First-principles data

Formula & Symmetry & Functional & Remark & Result \\
\hline
Hf$_{2}$Te$_{3}$Se$_{5}$ & Pm, No. 6 & PET-OMAD-S (machine-learned potential) & - & G$_{H}$ 29.74 GPa; Hill Young's modulus E$_{H}$ 69.06 GPa; maximum zone-centre phonon frequency ω$_{max}$ of the modelled cell 205.1 1/cm; ΔH$_{mix}$ relative to HfTe$_{4}$ (P4/mcc) and HfSe$_{4}$ (P4/mcc) -4.915 meV atom⁻¹; VRH Poisson's ratio 0.161; v$_{L}$ (polycrystal) 3.203 km/s \\
YMoN3 & P21/m & PBEsol & - & G$_{H}$ 45.47 GPa; Hill Young's modulus E$_{H}$ 122.5 GPa; VRH Poisson's ratio 0.347; v$_{L}$ (polycrystal) 6.232 km/s; polycrystalline transverse sound velocity 3.018 km/s \\
Cd2Zn3S2Se3 & Imm2 & PET-OMAD-S+D3(BJ) (machine-learned potential) & - & G$_{H}$ 21.97 GPa; Hill Young's modulus E$_{H}$ 59.46 GPa; VRH Poisson's ratio 0.353; v$_{L}$ (polycrystal) 4.258 km/s; polycrystalline transverse sound velocity 2.029 km/s; Debye temperature from elastic constants 240.8 K \\
Ba$_{2}$Al & P$\bar{6}$2m, No. 189 & MACE-MPA-0 (machine-learned potential) & - & G$_{H}$ 4.47 GPa; Hill Young's modulus E$_{H}$ 12.37 GPa; C$_{11}$ 19.11 GPa; C$_{12}$ 16.52 GPa; C$_{13}$ 15.88 GPa; C$_{33}$ 25.57 GPa \\
Fe5Co4Pd & P4/m & MACE-MPA-0 (machine-learned potential) & - & G$_{H}$ 85.79 GPa; Hill Young's modulus E$_{H}$ 224.8 GPa; C$_{11}$ 314.0 GPa; C$_{12}$ 115.3 GPa; C$_{13}$ 164.8 GPa; C$_{33}$ 256.2 GPa \\
CaMgAuIn & Cmc2$_{1}$, No. 36 & PET-OMAD-S (machine-learned potential) & - & G$_{H}$ 25.18 GPa; Hill Young's modulus E$_{H}$ 65.42 GPa; VRH Poisson's ratio 0.299; v$_{L}$ (polycrystal) 3.586 km/s; polycrystalline transverse sound velocity 1.921 km/s; Debye temperature from elastic constants 225.0 K \\
RuZnO$_{4}$ & P2/c, No. 13 & SevenNet-0 (machine-learned potential) & - & G$_{H}$ 39.37 GPa; Hill Young's modulus E$_{H}$ 106.5 GPa; VRH Poisson's ratio 0.352; v$_{L}$ (polycrystal) 5.457 km/s; polycrystalline transverse sound velocity 2.607 km/s; Debye temperature from elastic constants 392.4 K \\
Mn$_{3}$Al$_{2}$B$_{2}$ & Cmmm, No. 65 & r2SCAN & doubtful & G$_{H}$ 92.03 GPa; Hill Young's modulus E$_{H}$ 218.4 GPa; VRH Poisson's ratio 0.187; v$_{L}$ (polycrystal) 6.766 km/s; polycrystalline transverse sound velocity 4.200 km/s; Debye temperature from elastic constants 621.1 K \\
Y$_{2}$S$_{2}$Te & Immm, No. 71 & PET-OMat-S (machine-learned potential) & - & G$_{H}$ 22.05 GPa; Hill Young's modulus E$_{H}$ 57.24 GPa; VRH Poisson's ratio 0.298; v$_{L}$ (polycrystal) 4.359 km/s; polycrystalline transverse sound velocity 2.339 km/s; Debye temperature from elastic constants 249.0 K \\
RhNi$_{3}$Pt & Cm, No. 8 & MACE-MPA-0 (machine-learned potential) & - & G$_{H}$ 88.56 GPa; Hill Young's modulus E$_{H}$ 234.0 GPa; maximum zone-centre phonon frequency ω$_{max}$ of the modelled cell 213.7 1/cm; ΔH$_{mix}$ relative to RhNi$_{4}$ (I4/m) and RhPt$_{4}$ (I4/m) -31.02 meV atom⁻¹; VRH Poisson's ratio 0.321; v$_{L}$ (polycrystal) 5.214 km/s \\
In$_{2}$ZrTe$_{3}$ & C2/m, No. 12 & PET-OMat-S (machine-learned potential) & - & G$_{H}$ 16.77 GPa; Hill Young's modulus E$_{H}$ 42.04 GPa; VRH Poisson's ratio 0.253; v$_{L}$ (polycrystal) 2.901 km/s; polycrystalline transverse sound velocity 1.668 km/s; Debye temperature from elastic constants 173.2 K \\
Al$_{4}$Co$_{4}$Ni$_{4}$Cu$_{3}$Ag & Immm, No. 71 & MACE-MPA-0 (machine-learned potential) & - & G$_{H}$ 65.64 GPa; Hill Young's modulus E$_{H}$ 173.3 GPa; maximum zone-centre phonon frequency ω$_{max}$ of the modelled cell 299.0 1/cm; ΔH$_{mix}$ relative to AlCoNiCu (Pmmm) and AlCoNiAg (Pmmm) 4.251 meV atom⁻¹; VRH Poisson's ratio 0.321; v$_{L}$ (polycrystal) 5.725 km/s \\